First-principles data

According to the study of a defect in HSE06 (with r²SCAN+rVV10's lattice and size correction), F on O's site in SrPbW2O8 (space group I-4) has a dopant donor level below the CBM (HSE06) of 1.42 eV, a HSE06 acceptor ionisation energy of the defect, measured from the top of the valence band of 4.32 eV and a HSE06 energy separation between the deepest defect level and the nearest band edge of 1.42 eV.
At the the study of a defect in HSE06 (with r²SCAN's lattice and size correction) level, the F_O defect in NbSbO5 (space group P-1, No. 2) shows a dopant donor level below the CBM (HSE06) of 0.61 eV, a HSE06 acceptor ionisation energy of the defect, measured from the top of the valence band of 3.63 eV and a HSE06 energy separation between the deepest defect level and the nearest band edge of 0.61 eV.